Simulation summary

AlB2P3 in P3m1, ε_[0001] = -0.75%, uniaxial / PBEsol+D3(BJ) / volume: 14.1 Å³ per atom
BaPtCu in P-6m2 / DFT-PBEsol / volume: 23.8 Å³ per atom
AcSBr in P4/nmm / r2SCAN+SOC / volume: 32.1 Å³ per atom
MgScPtAu in F-43m / PET-MAD-S 1.6 (machine-learned potential) / volume: 17.6 Å³ per atom
InRb2CsI6 in R3 / DFT-PBEsol / volume: 50.3 Å³ per atom
NiIr5 in P4/mmm, -2% equibiaxial strain in (110) / DFT-HSE06 / volume: 13.1 Å³ per atom
γ′-Ni3Al in Pm-3m / r2SCAN+rVV10 / volume: 10.9 Å³ per atom
Cd4SnTe5 in Imm2 / MACE-MPA-0+D3(BJ) (machine-learned potential) (remark: doubtful: it relaxed to a cell whose proportions differ from the given one's by over 8%) / volume: 36.5 Å³ per atom